Crystal, Symmetry, System, Method, Remark, Result
SiSe2, I4/mcm, conduction-band electrons, r2SCAN with spin–orbit coupling, -, Seebeck coefficient S at T = 600 K and doping concentration 1e+18 cm⁻³ -523 μV/K; Seebeck coefficient S at T = 600 K and doping concentration 1e+19 cm⁻³ -328 μV/K; Seebeck coefficient S at T = 600 K and doping concentration 1e+20 cm⁻³ -158 μV/K; Seebeck coefficient S at T = 600 K and doping concentration 1e+21 cm⁻³ -98 μV/K
ZnSb2, P21/c, positive charge carriers (holes), r2SCAN with spin–orbit coupling, "The undoped crystal's own electrons and holes change the coefficient by 10 μV/K or more up to 10¹⁸ per cm³ at 600 K and up to 10¹⁹ at 900 K, and the second set's often at heavier doping and lower temperature too. Those values hang on the gap, and on giving electrons and holes the same relaxation time. r2SCAN usually makes a gap too narrow. HSE06 gives these bands a gap of 0.80 eV", Seebeck coefficient S at T = 600 K and doping concentration 1e+18 cm⁻³ 470 μV/K; Seebeck coefficient S at T = 600 K and doping concentration 1e+19 cm⁻³ 325 μV/K; Seebeck coefficient S at T = 600 K and doping concentration 1e+20 cm⁻³ 140 μV/K; Seebeck coefficient S at T = 600 K and doping concentration 1e+21 cm⁻³ 34 μV/K
AuRhS2, R-3m, positive charge carriers (holes), r2SCAN with spin–orbit coupling, "The undoped crystal's own electrons and holes change the coefficient by 10 μV/K or more up to 10¹⁸ per cm³ at 600 K and up to 10¹⁹ at 900 K, and the second set's often at heavier doping and lower temperature too. Those values, of which some even have their sign reversed, hang on the gap, and on giving electrons and holes the same relaxation time. r2SCAN usually makes a gap too narrow. HSE06 gives these bands a gap of 1.53 eV", Seebeck coefficient S at T = 600 K and doping concentration 1e+18 cm⁻³ 730 μV/K; Seebeck coefficient S at T = 600 K and doping concentration 1e+19 cm⁻³ 549 μV/K; Seebeck coefficient S at T = 600 K and doping concentration 1e+20 cm⁻³ 351 μV/K; Seebeck coefficient S at T = 600 K and doping concentration 1e+21 cm⁻³ 155 μV/K
BaY2PdO5, P4/mbm, conduction-band electrons, HSE06 with spin–orbit coupling, -, Seebeck coefficient S at T = 600 K and doping concentration 1e+18 cm⁻³ -796 μV/K; Seebeck coefficient S at T = 600 K and doping concentration 1e+19 cm⁻³ -597 μV/K; Seebeck coefficient S at T = 600 K and doping concentration 1e+20 cm⁻³ -399 μV/K; Seebeck coefficient S at T = 600 K and doping concentration 1e+21 cm⁻³ -200 μV/K
CdP4, P21/c, conduction-band electrons, r2SCAN with spin–orbit coupling, "The undoped crystal's own electrons and holes change the coefficient by 10 μV/K or more up to 10¹⁸ per cm³ at 600 K and up to 10¹⁹ at 900 K, and the second set's often at heavier doping and lower temperature too. Those values hang on the gap, and on giving electrons and holes the same relaxation time. r2SCAN usually makes a gap too narrow. HSE06 gives these bands a gap of 1.03 eV", Seebeck coefficient S at T = 600 K and doping concentration 1e+18 cm⁻³ -568 μV/K; Seebeck coefficient S at T = 600 K and doping concentration 1e+19 cm⁻³ -395 μV/K; Seebeck coefficient S at T = 600 K and doping concentration 1e+20 cm⁻³ -210 μV/K; Seebeck coefficient S at T = 600 K and doping concentration 1e+21 cm⁻³ -69 μV/K
La3WN5, I4/mcm, positive charge carriers (holes), r2SCAN with spin–orbit coupling, "The undoped crystal's own electrons and holes change the coefficient by 10 μV/K or more up to 10¹⁸ per cm³ at 900 K, and the second set's often at heavier doping and lower temperature too. Those values hang on the gap, and on giving electrons and holes the same relaxation time. r2SCAN usually makes a gap too narrow. HSE06 gives these bands a gap of 1.57 eV", Seebeck coefficient S at T = 600 K and doping concentration 1e+18 cm⁻³ 743 μV/K; Seebeck coefficient S at T = 600 K and doping concentration 1e+19 cm⁻³ 545 μV/K; Seebeck coefficient S at T = 600 K and doping concentration 1e+20 cm⁻³ 348 μV/K; Seebeck coefficient S at T = 600 K and doping concentration 1e+21 cm⁻³ 159 μV/K
AgGe2As3, Cc, holes, HSE06 with spin–orbit coupling, -, Seebeck coefficient S at T = 600 K and doping concentration 1e+18 cm⁻³ 22 μV/K; Seebeck coefficient S at T = 600 K and doping concentration 1e+19 cm⁻³ 37 μV/K; Seebeck coefficient S at T = 600 K and doping concentration 1e+20 cm⁻³ 94 μV/K; Seebeck coefficient S at T = 600 K and doping concentration 1e+21 cm⁻³ 34 μV/K
YIrSi3, I4mm, conduction-band electrons, HSE06 with spin–orbit coupling, -, Seebeck coefficient S at T = 600 K and doping concentration 1e+18 cm⁻³ 1 μV/K; Seebeck coefficient S at T = 600 K and doping concentration 1e+19 cm⁻³ 1 μV/K; Seebeck coefficient S at T = 600 K and doping concentration 1e+20 cm⁻³ 1 μV/K; Seebeck coefficient S at T = 600 K and doping concentration 1e+21 cm⁻³ 2 μV/K
Ba3Si2P4, C2/c, conduction-band electrons, r2SCAN with spin–orbit coupling, "The undoped crystal's own electrons and holes change the coefficient by 10 μV/K or more up to 10¹⁸ per cm³ at 900 K, and the second set's often at heavier doping and lower temperature too. Those values hang on the gap, and on giving electrons and holes the same relaxation time. r2SCAN usually makes a gap too narrow. HSE06 gives these bands a gap of 1.24 eV", Seebeck coefficient S at T = 600 K and doping concentration 1e+18 cm⁻³ -532 μV/K; Seebeck coefficient S at T = 600 K and doping concentration 1e+19 cm⁻³ -337 μV/K; Seebeck coefficient S at T = 600 K and doping concentration 1e+20 cm⁻³ -168 μV/K; Seebeck coefficient S at T = 600 K and doping concentration 1e+21 cm⁻³ -63 μV/K
BaCuSb, P63/mmc, conduction-band electrons, HSE06 with spin–orbit coupling, -, Seebeck coefficient S at T = 600 K and doping concentration 1e+18 cm⁻³ 10 μV/K; Seebeck coefficient S at T = 600 K and doping concentration 1e+19 cm⁻³ -20 μV/K; Seebeck coefficient S at T = 600 K and doping concentration 1e+20 cm⁻³ -157 μV/K; Seebeck coefficient S at T = 600 K and doping concentration 1e+21 cm⁻³ -97 μV/K
Cu2ZnGeTe2S2, C2, electrons, HSE06 with spin–orbit coupling, -, Seebeck coefficient S at T = 600 K and doping concentration 1e+18 cm⁻³ -497 μV/K; Seebeck coefficient S at T = 600 K and doping concentration 1e+19 cm⁻³ -304 μV/K; Seebeck coefficient S at T = 600 K and doping concentration 1e+20 cm⁻³ -136 μV/K; Seebeck coefficient S at T = 600 K and doping concentration 1e+21 cm⁻³ -47 μV/K
Sr7Sn(BO3)6, R-3, conduction-band electrons, HSE06 with spin–orbit coupling, -, Seebeck coefficient S at T = 600 K and doping concentration 1e+18 cm⁻³ -521 μV/K; Seebeck coefficient S at T = 600 K and doping concentration 1e+19 cm⁻³ -324 μV/K; Seebeck coefficient S at T = 600 K and doping concentration 1e+20 cm⁻³ -145 μV/K; Seebeck coefficient S at T = 600 K and doping concentration 1e+21 cm⁻³ -29 μV/K
Cd(CH4N2S)2(SCN)2, P-1, electrons, r2SCAN with spin–orbit coupling, -, Seebeck coefficient S at T = 600 K and doping concentration 1e+18 cm⁻³ -735 μV/K; Seebeck coefficient S at T = 600 K and doping concentration 1e+19 cm⁻³ -537 μV/K; Seebeck coefficient S at T = 600 K and doping concentration 1e+20 cm⁻³ -340 μV/K; Seebeck coefficient S at T = 600 K and doping concentration 1e+21 cm⁻³ -147 μV/K
BaHgS2, Pmc21, conduction-band electrons, HSE06 with spin–orbit coupling, -, Seebeck coefficient S at T = 600 K and doping concentration 1e+18 cm⁻³ -464 μV/K; Seebeck coefficient S at T = 600 K and doping concentration 1e+19 cm⁻³ -270 μV/K; Seebeck coefficient S at T = 600 K and doping concentration 1e+20 cm⁻³ -105 μV/K
Na3Rh(NO2)6, R-3m, positive charge carriers (holes), r2SCAN with spin–orbit coupling, -, Seebeck coefficient S at T = 600 K and doping concentration 1e+18 cm⁻³ 787 μV/K; Seebeck coefficient S at T = 600 K and doping concentration 1e+19 cm⁻³ 589 μV/K; Seebeck coefficient S at T = 600 K and doping concentration 1e+20 cm⁻³ 390 μV/K; Seebeck coefficient S at T = 600 K and doping concentration 1e+21 cm⁻³ 189 μV/K
Nb2O3, C2/c, conduction-band electrons, HSE06 with spin–orbit coupling, -, Seebeck coefficient S at T = 600 K and doping concentration 1e+18 cm⁻³ -2 μV/K; Seebeck coefficient S at T = 600 K and doping concentration 1e+19 cm⁻³ -2 μV/K; Seebeck coefficient S at T = 600 K and doping concentration 1e+20 cm⁻³ -2 μV/K; Seebeck coefficient S at T = 600 K and doping concentration 1e+21 cm⁻³ -9 μV/K